First-principles data

formula; symmetry; functional; result
wurtzite ZnO; P63mc; DFT (r2SCAN); "temperature derivative of the valence band maximum energy at 300 K without thermal expansion 0.20 meV/K; ZPR_v at fixed lattice constants 141 meV; valence band edge shift at 300 K (fixed lattice) 178 meV"
wurtzite CdSe; P63mc; DFT (r2SCAN); "temperature derivative of the valence band maximum energy at 300 K without thermal expansion 0.21 meV/K; ZPR_v at fixed lattice constants 32 meV; valence band edge shift at 300 K (fixed lattice) 82 meV"
PbTi3O7; P21/m; DFT (r2SCAN); "temperature derivative of the conduction band minimum energy at 300 K without thermal expansion -0.12 meV/K; fixed-lattice zero-point renormalisation of the conduction band edge -262 meV; fixed-lattice ΔE_CBM(300 K) -278 meV"
AgIn3P2Se2; P-4m2; DFT (r2SCAN); "temperature derivative of the conduction band minimum energy at 300 K without thermal expansion -0.01 meV/K; fixed-lattice zero-point renormalisation of the conduction band edge -14 meV; fixed-lattice ΔE_CBM(300 K) -11 meV"
wurtz-kesterite ZnCu₂SiS₄; -; DFT (r2SCAN); "temperature derivative of the conduction band minimum energy at 300 K without thermal expansion -0.29 meV/K; fixed-lattice zero-point renormalisation of the conduction band edge -67 meV; fixed-lattice ΔE_CBM(300 K) -121 meV"
Ga2S3; Cm; DFT (r2SCAN); "temperature derivative of the valence band maximum energy at 300 K without thermal expansion 0.50 meV/K; ZPR_v at fixed lattice constants 106 meV; valence band edge shift at 300 K (fixed lattice) 211 meV"
rhombohedral WY₆O₁₂; R3̄; DFT (r2SCAN); "temperature derivative of the valence band maximum energy at 300 K without thermal expansion 0.59 meV/K; ZPR_v at fixed lattice constants 355 meV; valence band edge shift at 300 K (fixed lattice) 460 meV"
hexagonal Mo₃Zn₂O₈; P6₃mc; DFT (r2SCAN); "temperature derivative of the valence band maximum energy at 300 K without thermal expansion 0.54 meV/K; ZPR_v at fixed lattice constants 334 meV; valence band edge shift at 300 K (fixed lattice) 417 meV"